Simulation summary

1. B2C2Mg3O12Si (space group R-3): r²SCAN crystal density 3.23 g/cc, energy relative to competing phases 37 meV/atom, cohesive energy 6.06 eV/atom
2. intermetallic TiTaRe2(210) (space group Fm-3m): r²SCAN surface energy 3.62 J/m^2
3. tin germanide (Sn17Ge2) (space group P1), temperature: 300: HSE06 fractional four-phonon scattering rate Γ4/Γ_tot of heat-carrying phonons at 300 K from the HSE06 Boltzmann transport equation (BTE) 27.9 %, MFP below which phonons contribute 50% of κ_lat at 300 K (HSE06, BTE) 26.2 nm
4. bismuth rhodium selenide (BiRhSe) (space group P213), temperature: 600, carriers: electrons, doping: 19: AMSET, without screening, in r2SCAN with spin-orbit coupling AMSET thermopower at n = 10¹⁹ cm⁻³ and T = 600 K -140 uV/K